Calculated properties

LAK gives Hf3GeO8 in Cmmm an electron effective mass m* of 0.54 m₀.
GGA-PBE predicts that HfO2 in Pca21 (+1.5% biaxial strain parallel to (001)) has an electron effective mass m* of 1.89 m₀.
GGA-PBEsol predicts that Cd2ZnF6 in Immm (at 12 gigapascals) has an electron effective mass m* of 0.37 m₀.
PBE+rVV10L predicts that HfZr3S8 in C2/c has an electron effective mass m* of 0.74 m₀.